Q: What does optB88-vdW//r2SCAN+rVV10 give for chlorotrimethylsilane adsorbed on amorphous SiO2 surface bearing 4.1 OH groups per nm² (1.45 nm² surface unit cell) (remark: not checked against measurements; one patch of a glass that a learned potential made; the slab has a lower form)?
A: The adsorption energy of the intact molecule, negative when bound is -1.07 eV.

Q: What does rev-vdW-DF2//r2SCAN+rVV10 give for WF6 adsorbed on a full inhibitor layer of bis(dimethylamino)dimethylsilane (bound by SiMe2(NMe2)2 + H* → SiC4H12N* + C2H7N; 1.8 per nm²) on amorphous Al2O3 surface bearing 7.2 OH groups per nm² (1.11 nm² surface unit cell) (remark: not checked against measurements; one patch of a glass that a learned potential made; the slab has a lower form)?
A: The adsorption energy of the intact molecule, negative when bound is -0.30 eV.